Formula & Space group & Case & Functional & Remark & Result & lab value \\
\hline
rock-salt zirconium(III) nitride & Fm-3m & -2.4% biaxial strain in the (111) plane & DFT (r2SCAN) & - & lowest zone-center optical phonon frequency (negative if imaginary) 505.1 1/cm & - \\
Y$_2$C$_3$N$_6$ & C2/m & - & SevenNet-0 (machine-learned potential) & - & lowest zone-center optical phonon frequency (negative if imaginary) 99.80 1/cm & - \\
BaZnBiH & P3m1 & - & MACE-MPA-0 (machine-learned potential) & - & lowest zone-center optical phonon frequency (negative if imaginary) 77.62 1/cm & - \\
RbCaCO$_3$F & P-6m2 & - & DFT-LDA & - & lowest zone-center optical phonon frequency (negative if imaginary) 86.21 1/cm; ⟨ε$_∞$⟩ 2.608; polarization-averaged long-wavelength refractive index 1.615; birefringence n$_∥$ − n$_⊥$ relative to the optic axis -0.125 & - \\
LiInTe$_2$ (lithium indium ditelluride) & P3m1 & - & PET-OMat-S (machine-learned potential) & - & lowest zone-center optical phonon frequency (negative if imaginary) 34.09 1/cm & - \\
InGaTe2 & I4/mcm & -1% uniaxial strain along [100] & DFT (r2SCAN) & doubtful: differences from other cells or methods may come from unequal k-meshes, smearings or other settings & lowest zone-center optical phonon frequency (negative if imaginary) -36.23 1/cm & - \\
Mn$_2$Fe & C2/c & - & DFT (PBEsol) & - & lowest zone-center optical phonon frequency (negative if imaginary) 154.9 1/cm & - \\
Cd$_2$MnS$_3$ & P6$_3$mc & +3% biaxial strain in the (11-20) plane, other dimensions held & DFT (r2SCAN) & not the ground state & lowest zone-center optical phonon frequency (negative if imaginary) 28.10 1/cm & - \\
BiSF & P6$_3$mc & - & DFT (PBEsol) & - & lowest zone-center optical phonon frequency (negative if imaginary) 30.13 1/cm; mean phonon thermal conductivity κ$_{ph}$ at a temperature of 300 K 3.224 W/mK; basal-plane (⊥ c) lattice thermal conductivity at T = 300 K 4.026 W/mK; c-axis κ$_{lat}$ at 300 K 1.620 W/mK; average κ$_L$ at 300 K (isotopically pure) 3.225 W/mK & - \\
K$_2$NaLuF$_6$ & I4/m & - & DFT (r2SCAN) & - & lowest zone-center optical phonon frequency (negative if imaginary) -32.07 1/cm; ⟨ε$_∞$⟩ 1.999; polarization-averaged long-wavelength refractive index 1.414; birefringence n$_∥$ − n$_⊥$ relative to the optic axis 0.006 & - \\
RbMgAuS$_2$ & Cmme & - & SOGGA & - & lowest zone-center optical phonon frequency (negative if imaginary) 20.63 1/cm; ⟨ε$_∞$⟩ 5.027; polarization-averaged long-wavelength refractive index 2.242 & - \\
MoNb$_4$CN$_4$ & P3m1 & - & DFT (PBEsol) & - & lowest zone-center optical phonon frequency (negative if imaginary) 109.8 1/cm; e-ph resistivity at 300 K (I ∥ ab) 24.89 μΩ cm; c-axis ρ$_e$-ph at 300 K 1559 μΩ cm; dimensionless electron–phonon coupling λ$_{el}$-ph 0.210; average distance an electron travels between collisions at 300 K 7.337 nm & - \\
ScInW$_2$O$_8$ & P-3m1 & - & DFT (PBEsol) & - & lowest zone-center optical phonon frequency (negative if imaginary) 24.04 1/cm; ⟨ε$_∞$⟩ 3.692; polarization-averaged long-wavelength refractive index 1.922; birefringence n$_∥$ − n$_⊥$ relative to the optic axis -0.091 & - \\
CaPd2AsP3 & Imm2 & +1.2% biaxial strain in the (001) plane & PET-OMat-S (machine-learned potential) & - & lowest zone-center optical phonon frequency (negative if imaginary) 25.29 1/cm & - \\
Y$_2$ZrScP$_2$ & Immm & +1.6% biaxial strain in the (001) plane, other dimensions held & DFT (r2SCAN) & - & lowest zone-center optical phonon frequency (negative if imaginary) 121.3 1/cm & - \\
CsRbHOCl & P1 & +1.5% biaxial strain in the (001) plane, other dimensions held & DFT (r2SCAN) & - & lowest zone-center optical phonon frequency (negative if imaginary) 31.28 1/cm & - \\
Pb4Se2STe & Cm & - & PET-MAD-S 1.6 (machine-learned potential) & - & lowest zone-center optical phonon frequency (negative if imaginary) 26.66 1/cm & - \\
MgIn$_2$GeN$_4$ & I-42m & -1.5% biaxial strain in the (100) plane, other dimensions held & hybrid DFT (HSE06) & - & lowest zone-center optical phonon frequency (negative if imaginary) 148.2 1/cm & - \\
Cu$_2$CdSiS$_2$Te$_2$ & C2 & +1% uniaxial strain along [001] & DFT (r2SCAN) & - & lowest zone-center optical phonon frequency (negative if imaginary) 52.50 1/cm & - \\
PbCu2O3 & Cmmm & on the lattice of BaCu2O3 & hybrid DFT (HSE06) & doubtful: a control may not isolate what it is meant to, or may not be quite as described & lowest zone-center optical phonon frequency (negative if imaginary) -191.1 1/cm & - \\
Au$_2$SiTe$_3$ & Cmc2$_1$ & - & MACE-MPA-0+D3(BJ) (machine-learned potential) & - & lowest zone-center optical phonon frequency (negative if imaginary) -28.10 1/cm & - \\
CsNbO$_3$ (cesium metaniobate) & R3m & - & DFT (PBEsol) & - & lowest zone-center optical phonon frequency (negative if imaginary) 154.3 1/cm; ⟨ε$_∞$⟩ 4.973; polarization-averaged long-wavelength refractive index 2.230; birefringence n$_∥$ − n$_⊥$ relative to the optic axis -0.189 & - \\
Pt$_3$TeS$_5$ & Cm & +1.5% uniaxial strain along [010] & r2SCAN+D3(BJ) & - & lowest zone-center optical phonon frequency (negative if imaginary) 58.09 1/cm & - \\
4H-metallic silver & - & +1.2% uniaxial strain along [11-20] & GFN1-xTB (tight binding) & - & lowest zone-center optical phonon frequency (negative if imaginary) 46.10 1/cm & - \\
Cs4AgI3 & Cmmm & - & DFT (PBEsol) & - & lowest zone-center optical phonon frequency (negative if imaginary) 17.97 1/cm; ⟨ε$_∞$⟩ 3.229; polarization-averaged long-wavelength refractive index 1.797 & - \\
Au2CuSn & P4/mmm & - & DFT (PBEsol) & - & lowest zone-center optical phonon frequency (negative if imaginary) 23.24 1/cm & - \\
CdHg3Zn2Se6 & P3m1 & - & DFT (PBEsol) & - & lowest zone-center optical phonon frequency (negative if imaginary) 17.86 1/cm; mean phonon thermal conductivity κ$_{ph}$ at a temperature of 300 K 1.067 W/mK; basal-plane (⊥ c) lattice thermal conductivity at T = 300 K 1.270 W/mK; average κ$_L$ at 300 K (isotopically pure) 1.077 W/mK & - \\
Cd$_3$Sn$_3$S$_4$Se$_2$ & P3m1 & - & PET-OMat-S (machine-learned potential) & - & lowest zone-center optical phonon frequency (negative if imaginary) 26.88 1/cm & - \\
KNaSr2Br6 & R3 & - & hybrid DFT (HSE06) & - & lowest zone-center optical phonon frequency (negative if imaginary) 44.70 1/cm & - \\
SiO$_2$ (silicon(IV) oxide) & Ibam & -3.6% biaxial strain in the (010) plane & DFT (r2SCAN) & - & lowest zone-center optical phonon frequency (negative if imaginary) -82.41 1/cm; ⟨ε$_∞$⟩ 2.416; polarization-averaged long-wavelength refractive index 1.554 & unstrained SiO2 (amorphous): electronic permittivity = 2.15 (high-frequency dielectric constant); unstrained SiO2 (quartz, P3121): refractive index = 1.553 (at 589.3 nm, 293 K) \\
Cr$_2$SiMoC$_4$ & P3m1 & on the lattice of Ti2SiMoC4 & DFT (r2SCAN) & - & lowest zone-center optical phonon frequency (negative if imaginary) 89.29 1/cm & - \\
BaV$_2$O$_6$ (barium metavanadate) & Pbam & on the lattice of BaNb2O6 & hybrid DFT (HSE06) & - & lowest zone-center optical phonon frequency (negative if imaginary) -501.8 1/cm & - \\